DFT results

crystal & symmetry & case & functional & remark & result \\
\hline
TaNb$_{6}$ & I4/mmm & - & DFT (PBEsol) & - & density of states N(E) averaged over approximately E$_{F}$ ± 0.2 eV 1.494 states/eV per atom \\
Hf$_{2}$Ru$_{3}$N$_{5}$ & I4/mmm & lattice fixed to that of Hf$_{2}$Ti$_{3}$N$_{5}$ & DFT (PBEsol) & - & density of states N(E) averaged over approximately E$_{F}$ ± 0.2 eV 0.608 states/eV per atom; spin polarisation near the Fermi level 4.43 %; largest local spin magnetic moment μ$_{spin}$ 0.885 μ_B \\
Ti$_{5}$WMn$_{4}$ & P4/mmm & at 4 GPa & mTASK & - & density of states N(E) averaged over approximately E$_{F}$ ± 0.2 eV 0.993 states/eV per atom \\
Ni2CuIn5 & Imm2 & at 12 GPa & HSE06 hybrid DFT & - & density of states N(E) averaged over approximately E$_{F}$ ± 0.2 eV 0.283 states/eV per atom \\
Hf3Zr3PdSb2 & P-62m & +4.5% biaxial strain in the (0001) plane, other dimensions held & HSE06 hybrid DFT & - & density of states N(E) averaged over approximately E$_{F}$ ± 0.2 eV 0.381 states/eV per atom \\
Pt$_{6}$GaGe & I$\bar{4}$2m & biaxially strained by +0.8% in the (001) plane & r2SCAN meta-GGA & - & density of states N(E) averaged over approximately E$_{F}$ ± 0.2 eV 0.518 states/eV per atom; total energy per atom referenced to zero strain 1.180 meV atom⁻¹; average in-plane normal stress (+ tensile, − compressive) 1.599 GPa \\
Sr$_{2}$IrPtSi$_{2}$ & P$\bar{4}$m2 & - & DFT (PBEsol) & - & density of states N(E) averaged over approximately E$_{F}$ ± 0.2 eV 0.328 states/eV per atom \\
Fe$_{3}$CoSi$_{4}$ & R3 & biaxially strained by +3.6% in the (0001) plane & optB88-vdW & - & density of states N(E) averaged over approximately E$_{F}$ ± 0.2 eV 0.803 states/eV per atom; spin polarisation near the Fermi level -11.93 %; largest local spin magnetic moment μ$_{spin}$ 0.796 μ_B \\
Ta$_{3}$B$_{4}$ & Immm & biaxially strained by +1.2% in the (001) plane & SCAN & - & density of states N(E) averaged over approximately E$_{F}$ ± 0.2 eV 0.265 states/eV per atom \\
CrMoRu$_{6}$ & P$\bar{6}$m2 & - & DFT (PBEsol) & - & density of states N(E) averaged over approximately E$_{F}$ ± 0.2 eV 1.052 states/eV per atom \\
LaPtGaN & P4/nmm & uniaxial strain ∥ [100]: +1.2% & r2SCAN meta-GGA & - & density of states N(E) averaged over approximately E$_{F}$ ± 0.2 eV 0.307 states/eV per atom; total energy per atom referenced to zero strain 0.701 meV atom⁻¹; uniaxial tensile stress (negative in compression) 1.103 GPa \\
Co$_{4}$Ag$_{3}$Al & Cm & - & LDA (VWN) & - & density of states N(E) averaged over approximately E$_{F}$ ± 0.2 eV 1.009 states/eV per atom; spin polarisation near the Fermi level -61.48 %; largest local spin magnetic moment μ$_{spin}$ 1.573 μ_B \\
Zn5Mn2Sb & I4mm & - & DFT (PBEsol) & not the ground state & density of states N(E) averaged over approximately E$_{F}$ ± 0.2 eV 0.692 states/eV per atom; spin polarisation near the Fermi level -9.15 %; largest local spin magnetic moment μ$_{spin}$ 3.156 μ_B \\
Cu2HfP2 & P-3m1 & -1% biaxial strain in the (0001) plane & r2SCAN meta-GGA & - & density of states N(E) averaged over approximately E$_{F}$ ± 0.2 eV 0.113 states/eV per atom; total energy per atom referenced to zero strain 2.790 meV atom⁻¹; average in-plane normal stress (+ tensile, − compressive) -2.913 GPa \\
TaPd$_{2}$Cu & P4/mmm & lattice fixed to that of TaAu$_{2}$Cu & r2SCAN meta-GGA & - & density of states N(E) averaged over approximately E$_{F}$ ± 0.2 eV 0.580 states/eV per atom; mean Fermi speed 4.607 10⁵ m/s \\
AgCuIn$_{2}$ & P$\bar{6}$m2 & - & BEEF-vdW & - & density of states N(E) averaged over approximately E$_{F}$ ± 0.2 eV 0.367 states/eV per atom \\